| formula | symmetry | system | method | remark | effective mass of electrons [m₀] |
|---|---|---|---|---|---|
| ordered Sn2HgSe1.5Te1.5 | Pm, no. 6 | - | r²SCAN | - | 0.17 |
| MgCdZnS3 | Imm2, no. 44 | - | TASK | - | 0.27 |
| GaAl2Te3 | C2/m, no. 12 | - | r²SCAN+rVV10 | - | 0.36 |
| ordered Al0.4Ga0.6P0.4As0.6 | Cm, no. 8 | - | r²SCAN | doubtful: two programs disagree under PBEsol | 0.34 |
| Si2GeC3 | Cm, no. 8 | - | GGA-PBEsol | - | 0.46 |
| Pb2GeO4 (lead orthogermanate) | Pmc2_1, no. 26 | - | r²SCAN | - | 0.38 |
| CdSnZn2Te4 | I-4 | - | r²SCAN+rVV10 | - | 0.22 |
| CsHgFCl2 | P2_1/m, no. 11 | - | GGA-PBEsol | - | 0.53 |
| ordered Sr0.5Ca0.5Mg2O3 | C2/m, no. 12 | - | mBEEF | - | 0.45 |
| Sr3SeTeS | C2/m | - | GGA-PBEsol | doubtful: it relaxed to a cell whose proportions differ from the given one's by over 8% | 0.36 |
| GaS2 | P-1 | sheet, 3 layers | HISS | - | 0.34 |
| ZnTe (zinc telluride) | R-3m, no. 166 | two-dimensional structure, 2 ML | LDA | - | 0.10 |
| ordered In0.5Ga0.5S0.5Se0.5 | P3m1, no. 156 | two-dimensional structure, number of layers: 1 | PBEsol+D3(BJ) | - | 0.19 |
| InTaOBr4 | C2, no. 5 | - | rVV10 | - | 0.69 |
| ordered MgSe0.1S0.1Te0.8 | C222, no. 21 | - | GGA-PBEsol | - | 0.20 |
| Sn4PtS10 | C2/m, no. 12 | two-dimensional structure, 2 ML | rev-vdW-DF2 | doubtful | 0.52 |